According to HSE06 with spin-orbit coupling where it matters, averaged at 300 K, over all directions, CuAlTeS (space group Cc, no. 9) (carriers: holes) has a ⟨m_h*⟩ (HSE06) of 0.62 m_e.
At the PBEsol level, Y3BiO6 (space group Ia-3) shows a calculated density of 6.24 g/cm³ and an energy above the lowest-energy combination of other phases of 20 meV/atom.